Computed values

Task: estimate the r2SCAN result for Pd2Mo(001) surface (Cmcm, no. 63) (11.1 Å film).
Answer: specific surface energy 1.9 J/m²

Q: What does r2SCAN give for cubic Laves phase Al2Tb?
A: The DOS near EF (about ±0.4 eV) is 1.603 states/eV per atom, the DOS spin polarization near EF is -74.35 % and the maximum site-projected spin moment is 6.244 Bohr magnetons.

Q: What does vdW-DF give for L10 RhV(110) surface (9.5 Å film)?
A: The WF is 4.3 eV.

Q: What does PBEsol give for neutral tin on the lead site (Sn_Pb) (site 2 of 2) in SnCdPb2Te4 (P4mm, no. 99) (32-atom cell, from the pure elements)?
A: The defect formation energy is 0.1 eV.

Task: estimate the AM05 result for a neutral missing oxygen atom (v_O) (site 2 of 3) in ZrY2O5 (C2/c, no. 15) (32-atom cell).
Answer: calculated maximum bandgap in the neighbourhood of the Fermi energy 2.985 eV and calculated HOMO-LUMO gap 0.784 eV

Task: estimate the PBEsol result for Co3Fe2Ge(10-10) surface (P-3m1, no. 164) (3.4 Å film).
Answer: specific surface energy 2.7 J/m²

Task: estimate the r2SCAN result for MoRb2O2S2(001) surface (C2/c, no. 15) (8.4 Å film).
Answer: electron affinity 3.2 eV

Q: What does r2SCAN give for a neutral missing cobalt atom (v_Co) in In5CoHf (P4/mmm, no. 123) (28-atom cell)?
A: The DOS near EF (about ±0.4 eV) is 0.450 states/eV per atom.